Simulation summary

r²SCAN predicts that Sn₄Tl₂K₃ (Immm) has a magnetic moment per atom of 0.00 μB per atom.
r2SCAN+U predicts that Cs2NiFeO4 (P21) has a G-modulus of 26 GPa and an elastic modulus of 67 GPa.
HSE gives WTa₂Al₃La₄K₂O₁₈ (P3̄) a calculated energy band gap of 1.45 eV.
r2SCAN+U predicts that TiVO4 (C2221) has a V/N of 11.2 Å³ per atom.
r2SCAN+U+rVV10 gives CoInTeO5 (P-1) a calculated energy band gap of 2.20 eV.
HSE06+D3 gives Tl4In2Se5 (P31m) a calculated min. direct gap of 1.46 eV, a calculated fundamental gap including spin–orbit effects of 0.71 eV, a crystallographic density Dx of 7.18 g/cm^3 and an E_hull (compound itself excluded from the hull) of 56 meV per atom.
GGA-PBEsol predicts that AlMn₄Ti₅ (P4/mmm) (remark: the magnetic order is undecided) has a maximum on-site magnetic moment of 0.75 Bohr magnetons, a saturation magnetic polarisation Js of 0.10 T, an absolute value of the spin polarization at EF of 26 % and an energy of the lowest non-ferromagnetic order relative to the ferromagnetic state of 0.0 meV per magnetic atom.
HSE predicts that Mg3Rh2H12 (Pn-3) has a calculated min. direct gap of 4.43 eV.
r²SCAN gives Mg2PtAu (Fm-3m) a bulk modulus K of 112 GPa.
r²SCAN gives FeAs (iron arsenide) (P6₃/mmc) a crystallographic density Dx of 7.20 g/cm^3, an E_coh per atom of 3.83 eV/atom and a N(EF) of 0.526 per eV per atom. Experiment gives FeAs (Pnma) a density of 7.83 g/cm³.
HSE06 fit to orders predicts that Cr₃CaRb₄Cl₁₂ (R3̄) (transition: Curie) has a mean-field TC from exchange constants fitted to HSE06 energies of magnetic configurations of 161 K, a Curie-Weiss temperature from HSE06 energy mapping of 161 K, a magnon band width W_mag (HSE06 fit to spin configurations) of 42 meV and a spin-wave stiffness constant from a fit to HSE06 energies of magnetic configurations of 89 meV Å².
r²SCAN gives Rh₂FeSc (Fm3̄m) a magnetic moment per atom of 1.15 μB per atom.
r²SCAN predicts that Li2Fe3Pd3Ga8 (Pm-3m) has a V/N of 13.7 Å³ per atom.
r²SCAN predicts that Mg₄Y₂C₃Se (P2₁/m) has a ΔEf of -0.49 eV/atom.
r²SCAN predicts that MnKF₆ (R3̄) has a ΔEf of -2.52 eV/atom.
r2SCAN+U predicts that MoFeF₆ (Imma) has a G-modulus of 28 GPa and an elastic modulus of 71 GPa.
r²SCAN gives Sr4ScHO5 (I-4) a calculated energy band gap of 3.67 eV.
r²SCAN gives Mn3Ir4 (R3) a V/N of 14.0 Å³ per atom.
r²SCAN gives Sr₃O₂ (Cmcm) a crystallographic density Dx of 3.80 g/cm^3, an E_hull (compound itself excluded from the hull) of 22 meV per atom, an E_coh per atom of 4.57 eV/atom and a N(EF) of 0.27 per eV per atom.
r²SCAN predicts that Zr₂MgYSrN₅ (P3m1) has a magnetic moment per atom of 0.00 μB per atom.
r²SCAN predicts that CuNi₂Li₆N₃ (R3̄) has a V/N of 10.6 Å³ per atom.
r²SCAN predicts that Fe₂Mn₂Nb₂Si₅ (Ibam) has a ΔEf of -0.46 eV/atom.
r2SCAN+rVV10 gives OsNa₂F₇ (P1̄) a crystallographic density Dx of 4.28 g/cm^3, an E_hull (compound itself excluded from the hull) of 29 meV per atom and an E_coh per atom of 4.16 eV/atom.
HSE predicts that Sr2Hf7O16 (R-3) has a V/N of 12.5 Å³ per atom.
r2SCAN+U predicts that SmCuO3 (Pnma) has a V/N of 11.9 Å³ per atom.
r²SCAN predicts that Ca2Mn2N3H (Cmcm) has a ΔEf of -0.78 eV/atom.
r²SCAN predicts that Ba2SrAlN3 (P21/m) (no spin) has a crystallographic density Dx of 4.72 g/cm^3 and an E_coh per atom of 4.30 eV/atom.
r²SCAN gives MgCu₄O₃ (Immm) a V/N of 11.6 Å³ per atom.
HSE gives Be₂Cu₃O₅ (P4₂/mmc) a calculated min. direct gap of 3.00 eV and a crystallographic density Dx of 5.26 g/cm^3.
r²SCAN gives Au₂Mo₄Ca (R3m) a ΔEf of -0.03 eV/atom.
r²SCAN gives Sn₄Pd₅Co₂Sc₄ (P4̄2m) a magnetic moment per atom of 0.00 μB per atom.
r²SCAN predicts that ZnMg₂O₃ (R3m) has a ΔEf of -2.45 eV/atom.